[r2SCAN+rVV10] H-terminated 4H-SiC(000-1), neutral Ge atom on Si's site, A_cell = 0.98 nm² (remark: this method missed its lab check): segregation energy from the sixth atomic layer to the second atomic layer (negative if favourable) = -0.02 eV, segregation energy from the sixth atomic layer to the fourth atomic layer (negative if favourable) = 0.03 eV
[RPBE//r2SCAN+rVV10] clean AlN(10-10), neutral Be atom on Al's site, 1.23 nm² cell (remark: r2SCAN+rVV10 missed its lab check; a carrier lies partly on the slab's underside; includes a rearrangement of the surface; may include the trapping of the dopant's carrier): segregation energy from the sixth atomic layer to the second atomic layer (negative if favourable) = -0.40 eV, segregation energy from the sixth atomic layer to the fourth atomic layer (negative if favourable) = -0.15 eV